Task: estimate the transition-state theory on optB88-vdW//r²SCAN+rVV10 (no better than guessing on published processes) result for the initial uptake of tricarbonyl(2,3-dimethylbutadiene)ruthenium with no inhibitor on bare Ru(0001) against SiOCH (modelled by methylated amorphous SiO<sub>2</sub> with 2.8 Si-CH<sub>3</sub> and 1.4 OH per nm²) (precursor supplied at 10 Pa) (remark: r2SCAN+rVV10 missed its lab check on sticking probabilities; first steps on ideal surfaces, not a film's selectivity; one patch of a glass that a learned potential made; the slab may have a lower form; this approach missed its lab check on selectivity; uptake on Ru(0001) may be too high; uptake on SiOCH may be too low).
Answer: log10[uptake rate on Ru(0001) / uptake rate on SiOCH] at 150 °C 10.5